crystal	space group	system	theory	remark	result
bare Ru(0001) surface	-	surface Ru atom (bonded to 9 Ru, and to Si of the adsorbate; level with the adsorbate-free surface's top heavy atom) beside reacted SiMe3Cl (split into C3H9Si (on Ru) and Cl (on Ru)), θ = 0.99 nm⁻²	r2SCAN on r2SCAN+rVV10 geometries	other products may be lower	ground-state Bader charge of Ru -0.22 e; final-state partial charge on Ru from Bader analysis, including the charge of the core hole -0.49 e
amorphous Ta2O5 with 4.7 OH per nm²	-	reaction C4H12NOSi* + H* → C4H13NOSi at a full inhibitor layer of bis(dimethylamino)dimethylsilane (bound by SiMe2(NMe2)2 + H* → SiC4H12N* + C2H7N; 3.1 per nm²), 1.27 nm² cell	transition-state theory on ωB97M-V//r2SCAN+rVV10	r2SCAN+rVV10 missed its lab check on layers' densities and losses; one patch of a glass that a learned potential made; the slab has a lower form	Arrhenius activation energy of the forward reaction at 250 °C 0.48 eV; log10 of the forward reaction rate constant in s⁻¹, T = 250 °C 8.5; log10 of the rate constant of the reverse reaction in s⁻¹ at 250 °C 12.5; Arrhenius activation energy for product desorption into the gas phase at 250 °C 1.75 eV; base-10 logarithm of the product desorption rate constant in s⁻¹ at 250 °C 3.0
a-InGaZnO4 (cooling rate 270 K/ps)	-	Ga atom (neighbours O at 1.82, 1.84, 1.86, 2.02 and 2.24 Å; nearest metal Zn at 2.99 Å; 2.67 Å from the defect) at interstitial H (charge +1; as a hydroxyl; nearest metals Zn at 2.6 Å, Ga at 2.7 Å, In at 2.7 Å, Zn at 2.7 Å and Zn at 2.8 Å)	DFT-r2SCAN	such values missed their lab check; a learned potential made the glass	C_Q (e²qQ/h) of ⁷¹Ga -28.1 MHz; electric field gradient asymmetry parameter 0.71
a free-standing (011) film of 3 cation layers cut from antipolar orthorhombic (Pbca) HfO2	-	indexed on a 10.0 × 5.2 × 5.0 Å cell, bare	HSE06 on r2SCAN+rVV10 geometries	not checked against measurements	energy of the uncleaved crystal above the bulk monoclinic phase (space group P21/c) 57.8 meV per cation
monoclinic zirconia	P21/c, #14	Al incorporated on the Zr sublattice (Al_Zr), charge state -1, free-carrier scattering neglected, defect concentration 1 × 10²⁰ cm⁻³, directionally averaged	HSE06 (partly with r2SCAN force constants) + T-matrix and Boltzmann transport	the same calculation in r2SCAN missed its lab check on dopants that give free carriers; the defect's scattering is probably a little low; the host's anharmonic force constants fit less well than usual	κ_L at 200 K 14.6 W m⁻¹ K⁻¹; κ_L at 400 K 7.46 W m⁻¹ K⁻¹; κ_L at 600 K 5.29 W m⁻¹ K⁻¹
gaseous SiMeF3	-	name: trifluoro(methyl)silane	r2SCAN-D4//ωB97X-D3(BJ)	not checked against measurements; the ion is at best metastable	VDE (anion) 1.64 eV
hexagonal TaSi2 (tantalum disilicide)	P6222, #180	chemical (antisite) disorder, long-range order parameter S = 0.76, with 1 fully ordered and 0 fully disordered	DFT-PBEsol	-	density 8.94 g/cm³; volumetric strain with respect to the ideal crystal with an equal number of sites (error bar of at least 0.5 percentage points) 2.5 %
pristine Cu(111)	-	reaction [C4H9S]* + AlCl3 → Cl* + [C4H9S]AlCl2 at a full inhibitor layer of butanethiol (bound by BuSH → C4H9S* + ½ H2; 6.1 per nm²), supercell area of 1.48 nm²	r2SCAN+rVV10	-	d(Al–S) of the reacting pair at the TS 3.01 Å; d(Al–Cl) of the reacting pair at the TS 2.20 Å; d(Cl–Cu) of the reacting pair at the TS 4.35 Å
α-cristobalite SiO2(101) at a single-silanol coverage of 4.9 groups/nm²	-	etch step (*O)3SiBr + HCl(g) → (*O)3SiCl + HBr(g) (HCl replacing Br), in-plane cell area of 1.63 nm²	r2SCAN+rVV10	-	E_HOMO (slab, before reaction, vs. vacuum) -7.97 eV; lowest unoccupied level of the slab relative to the vacuum level before reaction -1.59 eV; change in outward dipole moment per cell from the initial surface to the transition state 0.12 e Å
pseudomorphic Co on Al(100)	-	-	DFT-PBEsol	the same calculation in r2SCAN+rVV10 missed its lab check on wetting; a layer relaxed to another structure in this method	formation energy per atom of monolayer 1 relative to the unstrained bulk metal (negative = wetting) 0.57 eV; differential formation energy per atom of monolayer 2 (reference: unstrained bulk metal) 0.07 eV; γ(1 ML/substrate) − γ(bare substrate), with μ_metal = E_bulk 1.13 J/m^2; cohesive energy per atom of the first monolayer on the substrate, including film–substrate bonding, vs. free atoms (positive = bound) 5.25 eV; ΔE_bury per atom (first ML beneath one substrate layer) -1.61 eV
aqueous [MoO2(HPO4)(H2PO4)(OH)(H2O)]²⁻	-	distorted octahedral, singlet, ligand bound by 2 phosphoryl O, protonated at phosphoryl O ×3; ligand, in any protonation state: phosphate	B3LYP-D4/C-PCM with no outer waters	-	highest harmonic vibrational frequency 3769 1/cm
breaking of the Ga-N bond in a cluster model of GaN, Ga(OH)2(H2O)-NHGa(OH)2(H2O), on reaction with HF2⁻ in the aqueous phase	-	1 M etchant, 3 more waters treated explicitly, bond from the metal to the incoming group forms first	ωB97M-V/SMD//B3LYP-D4	this method missed its lab check; the metal has fewer neighbors than in many solids, so may react far more easily than its film; the metal may hold too few waters; ωB97M-V's barriers on metals are below measured ones; forms with a further bridge, which can be much lower, were left out	activation free energy at 25 °C (largest rise from the reactants or any earlier minimum) 62.8 kJ/mol; log10(k_Eyring/s⁻¹) per bond at 25 °C with 1 mol/L etchant 1.8
TiN(001)/a-SiO2/TiN(001) stack with 1.7 excess O nm⁻² and an interstitial H	-	separation of 2.0 Å from the electrode's top atomic plane facing interface 1, areal concentration 8.6×10¹³ cm⁻²	DFT-PBEsol	one site in one model; not checked against measurements	E_form (E_F = electrode Fermi level, μ referenced to molecular H2) -0.34 eV
tetragonal CuAl2 (copper dialuminide)	I4/mcm, #140	vanadium incorporated on the Cu sublattice	PBEsol + defect scattering theory	not checked against measurements; it's magnetic in only some functionals	Tr(Δρ_0)/(3c) (c → 0) 17.8 μΩ cm per at.%
a Si dangling bond (backed by two O and one Si) near the interface of SiO2 on Si(001) (model 2)	-	0.9 Å into the amorphous SiO2 from interface 1, total charge 0, reaction: Si• + H2 → Si-H + H	r2SCAN+rVV10	one path at one site in one model; the same calculation in HSE06 missed its lab check	formation energy of the initial state from the neutral dangling bond and gas-phase H2 -0.12 eV; E_TS − E(DB⁰) − E(H2, gas) 0.75 eV; ΔE(∞), reactants and products each at infinite separation 0.89 eV
perovskite AgTaO3	-	stress-free, space group R-3c, pseudocubic axes a ≤ b ≤ c	DFT (LDA)	the same calculation in PBEsol on the r2SCAN+rVV10 structure missed its lab check	ion-clamped dielectric constant in the a direction 7.07; clamped-ion permittivity along the b axis 7.07; optical-frequency dielectric constant for E ∥ c 7.13
gas-phase ion-pair dissociation e⁻ + MoCl2Br → MoCl2⁺ + Br⁻ + e⁻	-	-	r2SCAN-D4//ωB97X-D3(BJ)	not checked against measurements	E_th (thermochemical, 0 K) 8.65 eV
SiH3SiH/C54-TiSi2(131) (Si/Ti-terminated, axis convention a < b < c)	-	-	rev-vdW-DF2	an adsorbate has partly split	adsorbate net charge from Bader charge analysis -0.76 e; change in work function due to adsorption of one adsorbate per 1.11 nm² 0.10 eV; largest harmonic frequency of the adsorbed species 2123 1/cm
Al substituting for one Si atom at a depth of 1.5 Å in Si-terminated IrSi(011)	-	indexed with b < a < c	RPBE on rescaled rev-vdW-DF2 geometries	the same calculation in rev-vdW-DF2 missed its lab check on pure metals	substitution energy of Al for Si relative to bulk Al and bulk Si 0.32 eV; segregation energy E_seg with respect to the same type of site at a depth of 4.5 Å (negative if this site is favoured) 0.04 eV
the gas-phase dissociative electron attachment e⁻ + Ru(CO)(PMe3) → Ru(PMe3)⁻ + CO	-	-	B2GP-PLYP-D3(BJ)//ωB97X-D3(BJ)	not checked against measurements; a ground state's spin is unsure	E_th (thermochemical, 0 K) 2.33 eV
the third transition state in the aqueous cleavage of the Si-N bond of Si(NH2)2(OH)-NHSiH3 (a cluster model of silicon nitride) by acid hydrolysis with H3O⁺	-	no further explicit waters, etchant at 1 mol/L, associative path; at this point: Si-N breaks	ωB97M-V/SMD//B3LYP-D4	-	Wiberg bond order (WBO) of the silicon–nitrogen bond to the leaving group 0.08; IAO net charge q(Si) of the central atom 1.88 e; IAO charge on the leaving N -1.01 e
initially unpassivated molybdenum (110) surface with hydrogen adsorbed to an areal density of 14.3 atoms/nm²	-	reaction 1/2 H2(g) → H(surface), cell area 0.84 nm²	RPBE//r2SCAN+rVV10	r2SCAN+rVV10 missed its lab check	ΔE_r averaged over coverage from 0 to this value -0.57 eV; mean energy of reaction for raising the coverage from 10.7 per nm² to this value -0.53 eV
*Ir(C2H5)Cl2 → *Ir(C2H4)Cl2 + *H over Ir(111)	-	-	rev-vdW-DF2	this method puts whole depositions too far uphill	reaction energy with each species adsorbed separately -0.30 eV
α-Al2O3	R-3c	vacancy of Al next to interstitial H, charge 0, spin 1, about C1 symmetry, nucleus: O with 3 Al at 1.80 to 1.88 Å, 2.8 Å from the atom with the most spin	r2SCAN on HSE06 geometries	the ground state is unsure; in a test radical the isotropic part was over 25% off the all-electron value	isotropic hyperfine interaction with the oxygen-17 nucleus -9.96 MHz; ¹⁷O dipolar hyperfine coupling T (A∥ = a_iso + 2T) -6.74 MHz